Simulation summary

PBEsol run on Zr2InC MAX phase finished: E_f = -0.79 eV per atom
r2SCAN run on Ag2InGaSe4 [No. 82] finished: E_f = -0.54 eV per atom
PBE run on Co2Cu3 [No. 71] (remark: doubtful: it includes the strain energy of another functional's geometry) finished: E_f = 0.19 eV per atom
PBEsol+D3(BJ) run on Au3CuSn4 [No. 12] (remark: doubtful: it includes the strain energy of another functional's geometry) finished: E_f = -0.20 eV per atom